Calculated properties

formula; space group; system; method; remark; result
a-InGaZnO4 (6.9 OH/nm²); -; "surface Ga atom (bonded to 4 O, and to N of the adsorbate; 1.1 Å below the adsorbate-free surface's top heavy atom) beside the adsorbed product of the step O-Ga(NMe2)2* + H2O → O-Ga(NMe2)(OH)* + HNMe2 (earlier: Ga(NMe2)3 monomer binds at O-H and loses NMe2 as HNMe2), areal coverage of 0.86 per square nanometer"; HSE06 ΔSCF on r2SCAN+rVV10 geometries; "its lab check passed, but had no case like this; one small patch, and a learned potential made the glass; the surface is metastable, as it has a lower form; its calibration, in a metal, may not carry over; the product may have lower forms"; EB(Ga 2p3/2) (adsorbate-free surface E_vac = 0, calibrated to one experimental line) 1122.14 eV
cubic iridium; Fm-3m; H adatom on the (111) surface, surface: vicinal (332) (unreconstructed), step: B (close-packed, triangular microfacet), terrace width: 12.5 Å, coverage: 1 H/8.1 Å of step, site: mid-terrace hcp hollow, coordination: 3 Ir_terrace; PBEsol; -; "height h above the ideal (unrelaxed) terrace 0.97 Å; minimum H-Ir distance 1.88 Å"
amorphous In-Ga-O with In:Ga = 1:5; -; "Ga atom (bonded to 4 O; 3.62 Å from the defect) at interstitial H (charge -1; as a hydroxyl; nearest metals Ga at 2.5 Å, Ga at 2.6 Å, Ga at 2.8 Å, Ga at 3.0 Å and Ga at 3.2 Å)"; LAK on r2SCAN geometries; "such values missed their lab check; a learned potential made the glass; metals trap two of the electrons, and in HSE06 such forms are almost never as stable as charge +1; includes a lasting rearrangement of the glass"; ⁷¹Ga quadrupole coupling constant (C_Q) -19.4 MHz
interstitial O near the interface of orthorhombic Hf0.5Zr0.5O2(100) on amorphous SiO2; -; 0.8 Å into the amorphous SiO2 from interface 2, bonded to 1 O + 1 Si at charge +2, bonded to 1 Hf + 2 Si at charge -2; HSE06; "one site in one model; a metastable level; this method missed its lab check; includes rebonding"; "vertical transition level εv(-1 → 0) above the orthorhombic Hf0.5Zr0.5O2 valence band maximum 0.31 eV; structural relaxation energy after vertical charging, q = -1 to q = 0 3.05 eV; total mass-weighted displacement, 0/-1 5.7 amu^½ Å"
bare Mo(110); -; band of the antisymmetric C-H stretch of CH3 bonded to N (2 modes per cell) at the reacting site before the step NMe2* → NMe* + CH3* (earlier: NMe2 is adsorbed alone), 1.1 nm² cell; rev-vdW-DF2; such values missed their lab check in r2SCAN+rVV10; intensity-weighted average harmonic wavenumber 2944 1/cm
V_O–2F complex near the o-HfO2(100)/a-SiO2 interface; -; located 0.7 Å inside the orthorhombic HfO2 layer from interface 1; HSE06; one site in one model; "integrated spin density in charge state +1 1 μ_B; largest atomic Hirshfeld spin population, on O, charge state +1 0.88 μ_B"
Cu2O; Pn-3m; Zn on Cu's site, charge -1, atom: O with 3 Cu at 1.83 to 1.88 Å and 1 Zn at 1.98 Å, 2.0 Å from the defect; r2SCAN ΔSCF; such values missed their lab check; initial-state component of the oxygen 1s XPS chemical shift, referenced to the defect-free host -0.79 eV
regular Si-O bond near the interface of nitrided SiO2 on Si0.75Ge0.25(110) strained to Si; -; 0.0 Å into the amorphous SiO2 from interface 1, total charge 0, reaction: among the atoms of Si-O + H2, a step that breaks H-H and forms Si-H and O-H; r2SCAN+rVV10; "one path at one site in one model; a more direct path may be much lower; not checked against measurements"; "activation barrier in the forward direction 1.78 eV; reverse barrier 0.55 eV"
breaking of the germanium-germanium bond in GeH2(GeH3)-GeH3 (a molecular model of germanium) by the HF2⁻ ion in water; -; reactants plus 2 explicit H2O, etchant conc. 1 M, direct non-adduct route; ωB97M-V/SMD//B3LYP-D4; this method missed its lab check; "electronic energy of the pre-reaction complex with respect to the separated reactants -19.8 kJ mol⁻¹; electronic energy of the transition state relative to the separated reactants (2 Ge-F bonds form, Ge-Ge breaks and H transfer) 103.4 kJ/mol; ΔEel(separated reactants → product complex) -11.6 kJ mol⁻¹"
post-reactive complex for Hf(CH3O)4 + AlCl3 → Hf(CH3O)3Cl + Al(CH3O)Cl2 (ligand exchange, gas phase); -; multiplicity = 1; PW6B95-D3(BJ)//ωB97X-D3(BJ); not checked against measurements; H(298 K) − ΣH(free reactants, 298 K) -251.1 kJ mol⁻¹
amorphous In-Ga-Zn-O (In:Ga:Zn = 3:1:1); -; "O atom (bonded to 1 In, 1 Ga and 1 Zn; 2.67 Å from the defect) at an O vacancy (charge +2; the missing O was bonded to 2 In and 2 Zn; nearest metals In at 2.0 Å, In at 2.2 Å, Zn at 2.6 Å, Zn at 2.9 Å and Zn at 3.1 Å)"; r2SCAN; "such values missed their lab check; a learned potential made the glass; includes a lasting rearrangement of the glass"; "¹⁷O C_Q 5.84 MHz; EFG asymmetry parameter η 0.59"
near-interfacial V_O center in the Al2O3 (amorphous)/β-Ga2O3(-201) stack; -; at a depth of 1.4 Å in amorphous Al2O3 from interface 1; TASK; "one site in one model; a lower structure may be missing; the same calculation in HSE06 missed its lab check"; E(+2/0) − EV(β-Ga2O3) 3.24 eV
bare C54-phase TiSi2(001); -; "surface Si atom (bonded to 2 Si and 4 Ti, and to Si of the adsorbate; 0.1 Å above the adsorbate-free surface's top heavy atom) beside intact adsorbed Si(OEt)4, areal coverage of 0.64 per square nanometer"; RPBE ΔSCF on r2SCAN+rVV10 geometries; "its lab check passed, but had no case like this; the thin slab distorts; the surface is metastable, as it has a lower form"; "EB(Si 2p3/2) (EF = 0, calibrated to one experimental line) 99.16 eV; Si 2p3/2 core-level shift with respect to the substrate line 0.08 eV"
unfunctionalized (0001) face of hexagonal La2O3; -; "F atom (bonded to Mo; one of 3 alike) of intact adsorbed MoF6, areal coverage of 0.83 per square nanometer"; r2SCAN+rVV10; "partly dissociated, with a bond stretched by over 18%; at best metastable, as a reacted form is lower; a bond of the surface opens"; "F-Mo bond distance 1.84 Å; vertical distance above the highest heavy atom of the adsorbate-free surface 3.9 Å"
gaseous In(allyl)2; -; name: bis(allyl)indium; G0W0@ωB97X-D3(BJ)//ωB97X-D3(BJ); not checked against measurements; "binding energy of occupied level 1, counted from the highest, with levels of like energy grouped 6.8 eV; binding energy of occupied level 2, counted from the highest, with levels of like energy grouped 7.8 eV; binding energy of occupied level 3, counted from the highest, with levels of like energy grouped 8.3 eV; binding energy of occupied level 4, counted from the highest, with levels of like energy grouped 9.1 eV; binding energy of occupied level 5, counted from the highest, with levels of like energy grouped 9.6 eV; binding energy of occupied level 6, counted from the highest, with levels of like energy grouped 10.9 eV"
La-substituted polar orthorhombic HfO2 with La on 6.25% of cation sites and 1.56% of the O sites vacant to compensate it; -; Hf30La2O63 SQS (one configuration), (111) film strained biaxially by +2%, collective polarization reversal, anions crossing the cation planes, Pbcm-mediated; r2SCAN; "the same calculation in r2SCAN+rVV10 missed its lab check; real films switch at far lower fields"; "Ec (intrinsic, max. path slope, forward) 19.3 MV/cm; ideal coercive field from the steepest point of the switching energy profile, backward 18.1 MV/cm"